crystal & symmetry & system & theory & remark & result \\
\hline
Y2NiZnO6 & R-3 & (11-20) surface, 8.1 Å film & r²SCAN+rVV10 & - & ionization energy 6.62 eV \\
IrNiSn4 & P4/mmm & (101) surface, 3.6 Å film & hybrid DFT (HSE06) & - & WF 4.09 eV \\
CaV$_{2}$O$_{5}$ & #59 & indium replacing calcium, 1-in-4 replacement & DFT (r2SCAN) & doubtful & total spin magnetic moment of the cell 0.006 μB; max. atomic spin moment m$_{s}$ 0.975 μB \\
Co2AgCu & R-3m & - & EAM (force field) & - & K$_{0}$ 141 GPa \\
AuAg2S2 & I4/mmm & (101) surface, 3.6 Å film & DFT (r2SCAN) & - & surface energy 0.44 J m-2 \\
In$_{5}$Ga$_{3}$N$_{8}$ & #6 & sulfur replacing nitrogen (site 7 of 8), 1-in-16 replacement & DFT (r2SCAN) & - & cell parameter a 5.977 angstrom; lattice parameter b 3.426 angstrom; unit cell dimension c 11.29 angstrom; average distance from the dopant site to its 4 nearest neighbors 2.397 angstrom; relative change in volume per atom 3.882 % \\
Ti$_{3}$Si & #223 & neutral interstitial oxygen atom, supercell of 32 atoms & hybrid DFT (HSE06) & - & density of states N(E) averaged over approximately E$_{F}$ ± 0.4 eV 0.943 states/eV per atom \\
MnFe4B2P & Fmmm & Se substituting for P, 1 in 4 & DFT (r2SCAN) & - & density of states N(E) averaged over approximately E$_{F}$ ± 0.4 eV 0.528 states/eV per atom; spin polarization P close to the Fermi level -23.20 %; total spin magnetic moment of the cell 45.59 μB; max. atomic spin moment m$_{s}$ 2.885 μB \\
V$_{3}$B$_{3}$C(001) surface & #63 & 4.4 Å thick & HSEsol & - & density of states N(E) averaged over approximately E$_{F}$ ± 0.2 eV 0.340 states/eV per atom \\
Fe$_{14}$AlSi & #123 & neutral iron monovacancy (site 4 of 5), 32-atom cell, μ$_{i}$ = μ$_{i}$(pure element) & MACE-MPA-0 (machine-learned potential) & - & formation energy E$_{f}$ 2.25 eV \\
L12 AgCu$_{3}$ & #221 & - & EAM (force field) & - & volume per atom 13.3 Å^3/atom \\
BaSr$_{5}$O$_{6}$ & #12 & - & DFT (r2SCAN) & doubtful & harmonic mean of the directional hole effective masses 1.168 m_0 \\
CaAg$_{2}$Zn$_{2}$(100) surface & #139 & 8.3 Å thick & r²SCAN+D3(BJ) & doubtful & density of states N(E) averaged over approximately E$_{F}$ ± 0.2 eV 0.451 states/eV per atom \\
PdAuIn$_{2}$ & - & (110)-oriented film, thickness t ≈ 12 Å & HISS & - & WF 4.55 eV \\
YbPb$_{3}$ & - & (111)-oriented film, approx. thickness 8 Å, Pd instead of the outermost Pb & HISS & doubtful & density of states N(E) averaged over approximately E$_{F}$ ± 0.2 eV 0.345 states/eV per atom \\
HfZr$_{2}$N(100) surface & #36 & 8.0 Å thick & DFT (r2SCAN) & - & density of states N(E) averaged over approximately E$_{F}$ ± 0.2 eV 0.774 states/eV per atom \\
Sc$_{2}$GeSe$_{4}$ & #160 & - & r²SCAN+rVV10 & - & theoretical gap between the highest occupied and lowest unoccupied levels 0.128 eV \\
InGa$_{4}$AsSb$_{4}$ & #160 & neutral antisite arsenic on the antimony sublattice (site 4 of 4), supercell of 30 atoms & DFT (r2SCAN) & - & density of states N(E) averaged over approximately E$_{F}$ ± 0.4 eV 0.044 states/eV per atom \\
Sb2S2Se & C2/m & Cl substituting for S (3-fold site), 1 in 12 & rev-vdW-DF2 & doubtful: it includes the strain energy of another functional's geometry & substitution energy E$_{sub}$ 0.00 eV \\
PtZn$_{2}$Al & #194 & germanium replacing aluminum, 1-in-8 replacement & r²SCAN+SOC & - & substitution energy E$_{sub}$ 0.98 eV \\
MgIrNiGa & #216 & - & DFT (PBEsol) & - & K$_{0}$ 169 GPa \\
GaAlN$_{2}$ & #160 & carbon replacing nitrogen (next to 1 Al and 3 Ga), 1-in-16 replacement & hybrid DFT (HSE06) & - & substitution energy E$_{sub}$ 4.30 eV \\
Sr$_{2}$Ag$_{4}$ZnAl$_{3}$ & #115 & - & DFT (r2SCAN) & - & density of states N(E) averaged over approximately E$_{F}$ ± 0.4 eV 0.515 states/eV per atom \\
K$_{2}$SiAs$_{2}$ & #72 & gallium replacing silicon, 1-in-10 replacement & DFT (LDA) & - & substitution energy E$_{sub}$ 0.26 eV \\
wurtzite-stannite MgCu$_{2}$SiSe$_{4}$ & - & tungsten replacing silicon, 1-in-4 replacement & r²SCAN+D3(BJ) & - & theoretical largest gap near E$_{F}$ 0.923 eV; theoretical gap between the highest occupied and lowest unoccupied levels 0.923 eV \\
Hf$_{2}$Zr$_{2}$S$_{3}$Se$_{5}$ & #1 & neutral antisite zirconium on the hafnium sublattice (next to 6 Se), 24-atom cell, μ$_{i}$ = μ$_{i}$(pure element) & r²SCAN+D3(BJ) & - & formation energy E$_{f}$ -0.06 eV \\
PtIn$_{4}$(101) surface & #125 & 4.3 Å thick & DFT (PBEsol) & doubtful & density of states N(E) averaged over approximately E$_{F}$ ± 0.2 eV 0.485 states/eV per atom \\
SrPd$_{2}$Bi$_{2}$ & #2 & magnesium replacing bismuth (5-fold site), 1-in-12 replacement & hybrid DFT (HSE06) & - & substitution energy E$_{sub}$ 0.41 eV \\
Zn$_{2}$BiVO$_{6}$ & #2 & germanium replacing bismuth, 1-in-4 replacement & DFT (r2SCAN) & - & total spin magnetic moment of the cell 1 μB; max. atomic spin moment m$_{s}$ 0.165 μB \\
Cd$_{4}$Sn$_{5}$GeO$_{16}$ & #2 & neutral cadmium monovacancy (site 2 of 2), 26-atom cell, μ$_{i}$ = μ$_{i}$(pure element) & optB88-vdW & doubtful: it includes the strain energy of another functional's geometry & formation energy E$_{f}$ 5.33 eV \\
YFePdSi$_{2}$(100) surface & #119 & 5.9 Å thick & SevenNet-l3i5 (machine-learned potential) & - & surface energy 1.48 J m-2 \\
Ti$_{6}$CuAl$_{5}$ & #65 & hafnium replacing titanium (next to 6 Al, 2 Cu and 4 Ti), 1-in-18 replacement & DFT (r2SCAN) & - & cell parameter a 3.934 angstrom; lattice parameter b 11.79 angstrom; unit cell dimension c 8.200 angstrom; average distance from the dopant site to its 12 nearest neighbors 2.847 angstrom; relative change in volume per atom 1.003 % \\